First-principles data

DFT (PBEsol) predicts that Na6MgSn2 intermetallic [C2/m] has a DOS near E_F (about ±0.2 eV) of 0.122 states/eV per atom, a VRH shear modulus G of 8.87 GPa, an E_Hill of 22.38 GPa, a ν_H of 0.262, a polycrystalline longitudinal sound velocity of 3.298 km s⁻¹ and an isotropic aggregate V_S of 1.874 km s⁻¹. hybrid DFT (HSE06) gives the (11-20) facet of AgSn2Sb (silver tin antimonide) [R-3m] (6.3-Å-thick slab) (remark: doubtful) a DOS near E_F (about ±0.2 eV) of 0.439 states/eV per atom. hybrid DFT (HSE06) gives a (100)-oriented film of HfTi2O (hafnium titanium oxide) (~9 Å thick, indexed on the ordered crystal's axes) a DOS near E_F (about ±0.2 eV) of 0.368 states/eV per atom. TM predicts that the (010) surface of Hf2ZrIrAu2Al3 [Amm2] (5.8 Å film) has a DOS near E_F (about ±0.2 eV) of 0.787 states/eV per atom. rMS-RPBEl gives lithium hexachloroiridate(IV) [R-3] a DOS near E_F (about ±0.2 eV) of 0.635 states/eV per atom, a DOS spin polarization near E_F of -75.54 % and a maximum site-projected spin moment of 0.599 Bohr magnetons. DFT (r2SCAN) gives the (110) surface of Mg4Rh5Zn [P4/mmm] (4.3 Å film) a DOS near E_F (about ±0.2 eV) of 1.354 states/eV per atom. MS1 predicts that the (0001) facet of Pd2Ag7 intermetallic [P-31m] (20.8-Å-thick slab) has a DOS near E_F (about ±0.2 eV) of 0.322 states/eV per atom. DFT (r2SCAN) gives the (11-20) facet of Ba2Pt6GeAs [R-3m] (10.0-Å-thick slab) a DOS near E_F (about ±0.2 eV) of 0.367 states/eV per atom. DFT (r2SCAN) gives the (10-10) facet of Nb4Mo3Ru2 intermetallic [P-3m1] (7.7-Å-thick slab) (remark: doubtful) a DOS near E_F (about ±0.2 eV) of 0.850 states/eV per atom. hybrid DFT (HSE06) predicts that W8Ru [I4/mmm] has a DOS near E_F (about ±0.2 eV) of 0.533 states/eV per atom. HSE03 predicts that a (110)-oriented film of Ru3Ir2NiAl2 intermetallic (approximately 8 Å thick, indexed in the ordered unit cell, with Ga on the outermost Al sites) has a DOS near E_F (about ±0.2 eV) of 0.824 states/eV per atom. DFT (r2SCAN) gives the (10-10) facet of Ti2Sn intermetallic [P63/mmc] (4.1-Å-thick slab) (remark: doubtful) a DOS near E_F (about ±0.2 eV) of 2.003 states/eV per atom. r2SCAN+rVV10 gives the (110) facet of V2MoCr intermetallic [Fm-3m] (12.6-Å-thick slab) a DOS near E_F (about ±0.2 eV) of 0.979 states/eV per atom. DFT (r2SCAN) gives the (10-10) facet of CaCu2Si (calcium copper silicide) [P63/mmc] (3.5-Å-thick slab) (remark: doubtful) a DOS near E_F (about ±0.2 eV) of 0.350 states/eV per atom. hybrid DFT (HSE06) predicts that a (101)-oriented film of Ag6Al intermetallic (thickness ≈ 9 Å, indexed as {771} in the underlying cubic cell, Au substituted for the outermost Ag) (remark: doubtful) has a DOS near E_F (about ±0.2 eV) of 0.264 states/eV per atom. HSE06+D3(BJ) gives a freestanding sheet of Mo2ReSSe5 [Cm] (1-layer) (remark: doubtful: the average over energy may be far from the value at the Fermi level itself, and can even change the other way) a DOS near E_F (about ±0.2 eV) of 0.530 states/eV per atom. DFT (PBEsol) predicts that CaScZnGa intermetallic [F-43m] has a DOS near E_F (about ±0.2 eV) of 0.531 states/eV per atom, a Fermi velocity averaged over the Fermi surface of 4.245 10⁵ m/s, a VRH shear modulus G of 37.89 GPa, an E_Hill of 93.75 GPa, a C11 of 89.80 GPa and a C12 of 44.26 GPa. hybrid DFT (HSE06) predicts that the (101) facet of SrRh2Sn2 intermetallic [I4/mmm] (8.2-Å-thick slab) has a DOS near E_F (about ±0.2 eV) of 0.339 states/eV per atom. BLYP gives the (010) surface of LaIrAuAl5 [Imm2] (11.0 Å film) a DOS near E_F (about ±0.2 eV) of 0.423 states/eV per atom. r2SCAN+D3(BJ) gives NaCd4As3 (sodium cadmium arsenide) [R-3m] a DOS near E_F (about ±0.2 eV) of 0.023 states/eV per atom. DFT (LDA) predicts that the (100) facet of MnPt7Si2 (manganese platinum silicide) [I4/mmm] (3.9-Å-thick slab) (remark: not the ground state) has a DOS near E_F (about ±0.2 eV) of 0.516 states/eV per atom, a DOS spin polarization near E_F of -4.83 % and a maximum site-projected spin moment of 4.144 Bohr magnetons. DFT (PBEsol) gives the (110) facet of La3InGe (lanthanum indium germanide) [Fmmm] (11.6-Å-thick slab) a DOS near E_F (about ±0.2 eV) of 0.989 states/eV per atom. hybrid DFT (HSE06) gives a (110)-oriented film of Co2Pt intermetallic (~7 Å slab cut parallel to the {100} planes of the cubic parent structure) (remark: doubtful: the cells may be in different spin or electronic states, so their differences needn't come from the stated change) a DOS near E_F (about ±0.2 eV) of 0.271 states/eV per atom, a DOS spin polarization near E_F of -26.53 % and a maximum site-projected spin moment of 2.298 Bohr magnetons. DFT (r2SCAN) predicts that a (110)-oriented film of Hf2RhZn intermetallic (thickness ≈ 9 Å, Cu substituted for the outermost Rh) has a DOS near E_F (about ±0.2 eV) of 0.977 states/eV per atom.